DFT results

We ran DFT-HSE06 on TaVNi4 (Pmmn) and found that its theoretical E_gap is 0.0 eV.
When monoclinic Cs4ZnCdSb2H2 (No. 6) (+0.5% [001] uniaxial strain) is calculated with DFT-r2SCAN, the theoretical E_gap is 1.6 eV.
We ran DFT-PBEsol on monoclinic Sr2Ca2Ga3GeN4 (No. 6) (constrained to the Sr2Ca2Si3GeN4 lattice) and found that its theoretical E_gap is 0.0 eV.
When cubic Cr3Au (No. 223) (constrained to the V3Au lattice) is calculated with DFT-HSE06, the theoretical E_gap is 0.0 eV.
When rhombohedral Bi3AsS2Te4 (No. 160) is calculated with HSE06+D3(BJ), the theoretical E_gap is 0.6 eV.
We ran SG4 on tetragonal TiNi2Al5 (No. 139) and found that its theoretical E_gap is 0.0 eV.
We ran PBEsol+DMFT on rhombohedral VTa2SiC4 (No. 160) and found that its theoretical E_gap is 0.0 eV.
When Na2UF6 (Immm) is calculated with DFT-HSE06, the theoretical E_gap is 3.5 eV.
We ran HSEsol+SOC on tetragonal Ir8Ni (No. 139) (+0.75% [100] uniaxial strain) and found that its theoretical E_gap is 0.0 eV.
We ran WC on orthorhombic Mg3MoN3 (No. 63) ((001) plane strained biaxially by +1.6%) and found that its theoretical E_gap is 0.0 eV.
We ran PBEsol+D3 on monoclinic C4H9N7 (No. 11) (external pressure of 8 GPa) and found that its theoretical E_gap is 4.2 eV.
We ran DFT-HSE06 on a two-dimensional structure of SnMoS4 (biaxial strain ε∥ = +1.6%) and found that its theoretical E_gap is 0.3 eV.
When SnW3Se5Te3 (P3m1) (on the lattice of VW3Se5Te3) is calculated with DFT-HSE06, the theoretical E_gap is 0.0 eV.
We ran rev-vdW-DF2 on MnPtSe4 (C2/m) and found that its theoretical E_gap is 0.0 eV.
We ran LMBJ on Au3TaSe4 (Imm2) and found that its theoretical E_gap is 0.0 eV.
When Ta3Pd (Cmmm) (at 4 GPa) is calculated with DFT-HSE06, the theoretical E_gap is 0.0 eV.